{"compound": "ZnGeN₂ (zinc germanium nitride)", "space_group": "Pna2₁", "system": "lattice fixed to that of ZnSiN₂", "experimental value": "unstrained ZnGeN2 (orthorhombic, Pna21): band gap 3.3 eV", "method": "HSE06@PBE", "theoretical smallest direct gap [eV]": 3.752}